Simulation summary

Within PBEsol, Zr3HfCu2 [P4/mmm] is found to have an elastic constant C33 of 143.1 GPa, an elastic constant C44 of 58.93 GPa, a Drude plasma energy (mean over directions) of 3.520 eV, a Drude plasma energy (in the basal plane) of 3.713 eV, a Drude plasma energy (along c) of 3.099 eV and a resistivity times mean free path, ρλ (mean over directions) of 13.64 10⁻¹⁶ Ω m².
Within PBEsol, ScPtNiGa [P-6m2] is found to have an elastic constant C33 of 229.3 GPa, an elastic constant C44 of 49.55 GPa, a Poisson's ratio (Hill average) of 0.357, a longitudinal speed of sound in a polycrystal of 4.633 km/s, a transverse speed of sound in a polycrystal of 2.182 km/s and an elastic Debye temperature of 293.4 K.
Within PBEsol, TaNbSi2As2 [P4mm] is found to have an elastic constant C33 of 343.6 GPa, an elastic constant C44 of 82.75 GPa, a Drude plasma energy (mean over directions) of 2.241 eV, a Drude plasma energy (in the basal plane) of 2.165 eV, a Drude plasma energy (along c) of 2.386 eV and a resistivity times mean free path, ρλ (mean over directions) of 43.05 10⁻¹⁶ Ω m².
Na2CaMgAs2 [P-4m2] was studied in PBEsol, where its elastic constant C33 equals 57.72 GPa, its elastic constant C44 equals 6.23 GPa, its Poisson's ratio (Hill average) equals 0.311, its longitudinal speed of sound in a polycrystal equals 4.063 km/s, its transverse speed of sound in a polycrystal equals 2.127 km/s and its elastic Debye temperature equals 240.0 K.
Ag2PS4 [I-42m, No. 121] was studied in PBEsol, where its elastic constant C33 equals 36.00 GPa, its elastic constant C44 equals 7.58 GPa, its Poisson's ratio (Hill average) equals 0.428, its longitudinal speed of sound in a polycrystal equals 3.481 km/s, its transverse speed of sound in a polycrystal equals 1.237 km/s and its elastic Debye temperature equals 147.4 K.
BaLa2Ga3 [P4/mmm, No. 123] was studied in PBEsol, where its elastic constant C33 equals 66.44 GPa, its elastic constant C44 equals 33.41 GPa, its Poisson's ratio (Hill average) equals 0.270, its longitudinal speed of sound in a polycrystal equals 3.514 km/s, its transverse speed of sound in a polycrystal equals 1.972 km/s and its elastic Debye temperature equals 216.5 K.
Within PBEsol, Sc3Ru2Ni [P4/mmm, No. 123] is found to have an elastic constant C33 of 242.9 GPa, an elastic constant C44 of 49.93 GPa, a Drude plasma energy (mean over directions) of 4.594 eV, a Drude plasma energy (in the basal plane) of 4.345 eV, a Drude plasma energy (along c) of 5.054 eV and a resistivity times mean free path, ρλ (mean over directions) of 14.80 10⁻¹⁶ Ω m².
Within PBEsol, TiMoNi2Zn2 [P-3m1, No. 164] is found to have an elastic constant C33 of 366.4 GPa, an elastic constant C44 of 59.26 GPa, a Drude plasma energy (mean over directions) of 3.342 eV, a Drude plasma energy (in the basal plane) of 2.934 eV, a Drude plasma energy (along c) of 4.037 eV and a resistivity times mean free path, ρλ (mean over directions) of 16.57 10⁻¹⁶ Ω m².
Within PBEsol, ZrTi3C2S2 [P3m1] is found to have an elastic constant C33 of 367.3 GPa, an elastic constant C44 of 170.2 GPa, a Poisson's ratio (Hill average) of 0.205, a longitudinal speed of sound in a polycrystal of 8.479 km/s, a transverse speed of sound in a polycrystal of 5.164 km/s and an elastic Debye temperature of 725.4 K.
Within PBEsol, AuPd2In [I4/mmm, No. 139] is found to have an elastic constant C33 of 198.9 GPa, an elastic constant C44 of 73.39 GPa, a Drude plasma energy (mean over directions) of 6.587 eV, a Drude plasma energy (in the basal plane) of 5.668 eV, a Drude plasma energy (along c) of 8.120 eV and a resistivity times mean free path, ρλ (mean over directions) of 11.72 10⁻¹⁶ Ω m².
Ti2CoIr3 [R-3m, No. 166] was studied in r²SCAN, where its elastic constant C33 equals 443.8 GPa, its elastic constant C44 equals 99.75 GPa, its Poisson's ratio (Hill average) equals 0.299, its longitudinal speed of sound in a polycrystal equals 5.543 km/s, its transverse speed of sound in a polycrystal equals 2.970 km/s and its elastic Debye temperature equals 403.0 K.
Within HSE06, ZrPtSi2 [R-3m] is found to have an elastic constant C33 of 177.0 GPa, an elastic constant C44 of 72.98 GPa, a Poisson's ratio (Hill average) of 0.328, a longitudinal speed of sound in a polycrystal of 5.339 km/s, a transverse speed of sound in a polycrystal of 2.704 km/s and an elastic Debye temperature of 356.2 K.
BaCaMo2N2 [P-4m2, No. 115] was studied in PBEsol, where its elastic constant C33 equals 152.0 GPa, its elastic constant C44 equals 34.85 GPa, its Drude plasma energy (mean over directions) equals 3.804 eV, its Drude plasma energy (in the basal plane) equals 4.367 eV, its resistivity times mean free path, ρλ (mean over directions) equals 18.18 10⁻¹⁶ Ω m² and its resistivity times mean free path, ρλ (in the basal plane) equals 13.60 10⁻¹⁶ Ω m².
Within PBEsol, LaPtZnAl2 [I4mm, No. 107] is found to have an elastic constant C33 of 147.1 GPa, an elastic constant C44 of 49.13 GPa, a Drude plasma energy (mean over directions) of 4.649 eV, a Drude plasma energy (in the basal plane) of 5.016 eV, a Drude plasma energy (along c) of 3.811 eV and a resistivity times mean free path, ρλ (mean over directions) of 13.22 10⁻¹⁶ Ω m².
Within PBEsol, SnGePb4 [P3m1] is found to have an elastic constant C33 of 59.22 GPa, an elastic constant C44 of 10.53 GPa, a Poisson's ratio (Hill average) of 0.348, a longitudinal speed of sound in a polycrystal of 2.568 km/s, a transverse speed of sound in a polycrystal of 1.239 km/s and an elastic Debye temperature of 124.6 K.
Hf2NbS3Te3 [P3m1, No. 156] was studied in r2SCAN+rVV10, where its elastic constant C33 equals 39.85 GPa, its elastic constant C44 equals 12.08 GPa and its Poisson's ratio (Hill average) equals 0.222.
InB4PAs4 [I-4, No. 82] was studied in PBEsol, where its elastic constant C33 equals 223.0 GPa, its elastic constant C44 equals 108.4 GPa, its highest zone-centre vibration of the computed cell equals 671.1 cm⁻¹, its Poisson's ratio (Hill average) equals 0.192, its Vickers hardness (empirical estimate) equals 13.80 GPa and its longitudinal speed of sound in a polycrystal equals 6.714 km/s.
Within PBEsol, PtPd2In3 [P4/mmm, No. 123] is found to have an elastic constant C33 of 162.3 GPa, an elastic constant C44 of 50.53 GPa, a Drude plasma energy (mean over directions) of 7.145 eV, a Drude plasma energy (in the basal plane) of 7.334 eV, a Drude plasma energy (along c) of 6.752 eV and a resistivity times mean free path, ρλ (mean over directions) of 9.727 10⁻¹⁶ Ω m².
KHI2 [R-3m] was studied in HSE06, where its elastic constant C33 equals 17.63 GPa, its elastic constant C44 equals 1.07 GPa, its Poisson's ratio (Hill average) equals 0.411, its longitudinal speed of sound in a polycrystal equals 1.889 km/s, its transverse speed of sound in a polycrystal equals 0.735 km/s and its elastic Debye temperature equals 68.63 K.
Within PBEsol+D3, Ag3SeF [R3] (remark: doubtful: it relaxed to a cell whose proportions differ from the given one's by over 8%) is found to have an elastic constant C33 of 90.68 GPa, an elastic constant C44 of 5.90 GPa, a Poisson's ratio (Hill average) of 0.459, a longitudinal speed of sound in a polycrystal of 3.356 km/s, a transverse speed of sound in a polycrystal of 0.925 km/s and an elastic Debye temperature of 120.0 K.
Within PBEsol, Ni2AgGa2 [P-3m1] is found to have an elastic constant C33 of 267.5 GPa, an elastic constant C44 of 21.36 GPa, a Poisson's ratio (Hill average) of 0.395, a longitudinal speed of sound in a polycrystal of 4.574 km/s, a transverse speed of sound in a polycrystal of 1.909 km/s and an elastic Debye temperature of 264.6 K.
MoCu3Al2 [P4/mmm, No. 123] was studied in PBEsol, where its elastic constant C33 equals 187.1 GPa, its elastic constant C44 equals 136.8 GPa, its Poisson's ratio (Hill average) equals 0.295, its longitudinal speed of sound in a polycrystal equals 6.071 km/s, its transverse speed of sound in a polycrystal equals 3.274 km/s and its elastic Debye temperature equals 464.0 K.
TaPtS3Se [P3m1, No. 156] was studied in rVV10, where its elastic constant C33 equals 41.38 GPa, its elastic constant C44 equals 15.46 GPa and its Poisson's ratio (Hill average) equals 0.252.
Within PBEsol, HfZrRu2Sb2 [P-4m2, No. 115] is found to have an elastic constant C33 of 231.9 GPa, an elastic constant C44 of 44.23 GPa, a Poisson's ratio (Hill average) of 0.354, a longitudinal speed of sound in a polycrystal of 4.758 km/s, a transverse speed of sound in a polycrystal of 2.264 km/s and an elastic Debye temperature of 277.4 K.
TiNiCuAl [P-6m2, No. 187] was studied in PBEsol, where its elastic constant C33 equals 296.4 GPa, its elastic constant C44 equals 55.00 GPa, its Poisson's ratio (Hill average) equals 0.295, its longitudinal speed of sound in a polycrystal equals 6.457 km/s, its transverse speed of sound in a polycrystal equals 3.483 km/s and its elastic Debye temperature equals 488.6 K.
LuCuO2 [P6_3/mmc, No. 194] was studied in r²SCAN, where its elastic constant C33 equals 327.8 GPa, its elastic constant C44 equals 15.50 GPa and its Poisson's ratio (Hill average) equals 0.332.
Within PBEsol, Au2SnSb2 [R-3m] is found to have an elastic constant C33 of 97.00 GPa, an elastic constant C44 of 44.63 GPa, a Poisson's ratio (Hill average) of 0.392, a longitudinal speed of sound in a polycrystal of 3.240 km/s, a transverse speed of sound in a polycrystal of 1.365 km/s and an elastic Debye temperature of 160.4 K.
Within rVV10, TiMo3S2Se6 [P3m1, No. 156] is found to have an elastic constant C33 of 54.61 GPa, an elastic constant C44 of 10.40 GPa and a Poisson's ratio (Hill average) of 0.272.
ZnLa2 [P4/mmm, No. 123] was studied in PBEsol, where its elastic constant C33 equals 48.50 GPa, its elastic constant C44 equals 34.65 GPa, its Drude plasma energy (mean over directions) equals 3.784 eV, its Drude plasma energy (in the basal plane) equals 4.035 eV, its Drude plasma energy (along c) equals 3.225 eV and its resistivity times mean free path, ρλ (mean over directions) equals 13.70 10⁻¹⁶ Ω m².
Cd2GeSiAs4 [I-4, No. 82] was studied in PBEsol, where its elastic constant C33 equals 82.73 GPa, its elastic constant C44 equals 41.33 GPa, its Poisson's ratio (Hill average) equals 0.293, its longitudinal speed of sound in a polycrystal equals 4.417 km/s, its transverse speed of sound in a polycrystal equals 2.391 km/s and its elastic Debye temperature equals 274.3 K.
Within PBEsol, V4InGeN2 [P-6m2] is found to have an elastic constant C33 of 301.2 GPa, an elastic constant C44 of 118.9 GPa, a Poisson's ratio (Hill average) of 0.286, a longitudinal speed of sound in a polycrystal of 6.582 km/s, a transverse speed of sound in a polycrystal of 3.604 km/s and an elastic Debye temperature of 521.6 K.
Within PBEsol, SrIr5 [P6/mmm, No. 191] is found to have an elastic constant C33 of 477.1 GPa, an elastic constant C44 of 83.93 GPa, a Drude plasma energy (mean over directions) of 5.286 eV, a Drude plasma energy (in the basal plane) of 4.595 eV, a Drude plasma energy (along c) of 6.450 eV and a resistivity times mean free path, ρλ (mean over directions) of 7.003 10⁻¹⁶ Ω m².